{"formula": "hexagonal Pd2Ge", "sg": "P-62m", "case": "(10-10) surface, 17.3 Å film", "xc": "LDA", "surface energy σ [J m-2]": 1.7}
{"formula": "B19 WIr", "sg": "Pmma", "case": "(001) surface, 9.7 Å film", "xc": "PET-MAD-S 1.6 (machine-learned potential)", "surface energy σ [J m-2]": 2.8}
{"formula": "rock-salt ZnO", "case": "(110) facet, 10.7-Å-thick slab", "xc": "rigid-ion Morse (force field)", "surface energy σ [J m-2]": 1.9}
{"formula": "MoAg", "sg": "P21/m", "case": "(010) surface, 10.2 Å film", "xc": "PET-OMat-S (machine-learned potential)", "surface energy σ [J m-2]": 1.7}
{"formula": "TiS₂", "sg": "Pca2₁", "case": "(110) facet, 12.7-Å-thick slab", "xc": "PBEsol", "remark": "doubtful: it includes the strain energy of another functional's geometry", "surface energy σ [J m-2]": 0.4}
{"formula": "TiNbSiGe", "sg": "Cm", "case": "(010) surface, 5.4 Å film", "xc": "PET-OMat-S (machine-learned potential)", "surface energy σ [J m-2]": 1.4}
{"formula": "Ba₂IrO₄", "sg": "I4/mmm", "case": "(001) facet, 19.6-Å-thick slab", "xc": "PET-OMAD-S (machine-learned potential)", "surface energy σ [J m-2]": 0.4}
{"formula": "NiCuAl", "sg": "Imm2", "case": "(100) facet, 5.5-Å-thick slab", "xc": "LDA", "remark": "doubtful: it includes the strain energy of another functional's geometry", "surface energy σ [J m-2]": 2.5}
{"formula": "Al3Ni", "sg": "Pm-3m", "case": "(111) surface, 8.9 Å film", "xc": "EAM (force field)", "surface energy σ [J m-2]": 1.3}
{"formula": "TiSnAs₂Te₂", "sg": "Imm2", "case": "(100) facet, 7.3-Å-thick slab", "xc": "PET-OMAD-S (machine-learned potential)", "surface energy σ [J m-2]": 0.3}
{"formula": "CsRb", "sg": "Pm3̄m", "case": "(110) facet, 16.3-Å-thick slab", "xc": "PBE", "surface energy σ [J m-2]": 0.1}
{"formula": "Li₄NCl", "sg": "R3̄m", "case": "(112̄0) facet, 3.6-Å-thick slab", "xc": "r2SCAN", "remark": "doubtful: it includes the strain energy of another functional's geometry", "surface energy σ [J m-2]": 0.5}
{"formula": "rosiaite-type CaSb₂O₆", "case": "(112̄0) facet, 5.3-Å-thick slab", "xc": "PBE+D4", "remark": "doubtful: it includes the strain energy of another functional's geometry", "surface energy σ [J m-2]": 1.4}
{"formula": "CoAs2", "sg": "P21/c", "case": "(010) surface, 11.6 Å film", "xc": "PBE", "remark": "doubtful: it includes the strain energy of another functional's geometry", "surface energy σ [J m-2]": 1.2}
{"formula": "wurtzite InN", "sg": "P63mc", "case": "(10-10) surface, 9.2 Å film", "xc": "PBE", "remark": "doubtful: it includes the strain energy of another functional's geometry", "surface energy σ [J m-2]": 1.3}
{"formula": "FeB-type TiB", "case": "(001) facet, 4.6-Å-thick slab", "xc": "PBE", "surface energy σ [J m-2]": 3.0}
{"formula": "ReSTe", "sg": "F4̄3m", "case": "(001) facet, 10.2-Å-thick slab", "xc": "PBE", "surface energy σ [J m-2]": 0.5}
{"formula": "TiMo6", "sg": "C2/m", "case": "(100) surface, 8.9 Å film", "xc": "PET-OMat-S (machine-learned potential)", "surface energy σ [J m-2]": 3.0}
{"formula": "Mo₃TlTe₃", "sg": "P6₃/m", "case": "(0001) facet, 9.2-Å-thick slab", "xc": "SevenNet-l3i5 (machine-learned potential)", "surface energy σ [J m-2]": 0.6}
{"formula": "L10 NiPt", "sg": "P4/mmm", "case": "(110) facet, 15.4-Å-thick slab", "xc": "PBE", "surface energy σ [J m-2]": 2.0}
{"formula": "MgCdZn₃Se₅", "sg": "R3m", "case": "(112̄0) facet, 4.1-Å-thick slab", "xc": "PET-MAD-S 1.6 (machine-learned potential)", "surface energy σ [J m-2]": 0.3}
{"formula": "WC-type VN", "sg": "P-6m2", "case": "(11-20) surface, 5.5 Å film", "xc": "PBE", "surface energy σ [J m-2]": 3.2}
{"formula": "In₂B", "sg": "Pnnm", "case": "(001) facet, 3.8-Å-thick slab", "xc": "PBE+D4", "remark": "doubtful: it includes the strain energy of another functional's geometry", "surface energy σ [J m-2]": 0.8}
{"formula": "Ti", "sg": "Fm3̄m", "case": "(111) facet, 14.2-Å-thick slab", "xc": "LDA", "remark": "doubtful: it includes the strain energy of another functional's geometry", "surface energy σ [J m-2]": 2.0, "experimental value": "Ti (P63/mmc): mean surface energy = 1.7 J/m²"}
{"formula": "NiCu₂Al", "sg": "P3m1", "case": "(112̄0) facet, 4.0-Å-thick slab", "xc": "MACE-MPA-0 (machine-learned potential)", "surface energy σ [J m-2]": 1.5}
{"formula": "InGaPSb", "sg": "R3m", "case": "(112̄0) facet, 8.4-Å-thick slab", "xc": "PBEsol", "surface energy σ [J m-2]": 0.3}
{"formula": "MgCdS₂", "sg": "P3m1", "case": "(112̄0) facet, 10.2-Å-thick slab", "xc": "r²SCAN+rVV10", "surface energy σ [J m-2]": 0.6}
{"formula": "CsCl-type AlRu", "case": "(110) facet, 6.4-Å-thick slab", "xc": "MACE-MPA-0 (machine-learned potential)", "surface energy σ [J m-2]": 2.3}
{"formula": "LiNbO3-type LiTaO₃", "case": "(112̄0) facet, 5.2-Å-thick slab", "xc": "r2SCAN", "surface energy σ [J m-2]": 1.2}
{"formula": "IrPd₃", "sg": "P2₁/m", "case": "(010) facet, 7.7-Å-thick slab", "xc": "PW91", "remark": "doubtful: it includes the strain energy of another functional's geometry", "surface energy σ [J m-2]": 1.8}
{"formula": "chalcopyrite CuGaS₂", "sg": "I4̄2d", "case": "(110) facet, 9.4-Å-thick slab", "xc": "PET-OMat-S (machine-learned potential)", "surface energy σ [J m-2]": 0.4}
{"formula": "hexagonal MoP", "case": "(112̄0) facet, 8.1-Å-thick slab", "xc": "PET-OMAD-S (machine-learned potential)", "surface energy σ [J m-2]": 2.6}